Au2 Cu13 in P-1, (0 0 1) slab, slab thickness = 11.0 Å
functional: AM05
remark: doubtful: it includes the strain energy of another functional's geometry
surface energy σ: 1.97 J m-2

Ni5 Pt1 in P4/mmm, (1 1 0) slab, slab thickness = 7.3 Å
functional: HSE06
remark: doubtful: it includes the strain energy of another functional's geometry
surface energy σ: 1.48 J m-2